Calculated properties

compound; space group; case; theory; remark; result
monoclinic CsVSe2; C2/c; (001)-oriented surface, 5.3 Å film; PBEsol+SOC; -; ionization potential 4.27 eV
tetragonal BaSr2Ca3; P4/mmm; (110)-oriented surface, 13.0 Å film; PET-MAD-S 1.6 (machine-learned potential); doubtful: the cells may differ in a second way, such as a distortion that only some of them made, so their differences needn't come from the stated change; surface energy 0.40 J/m²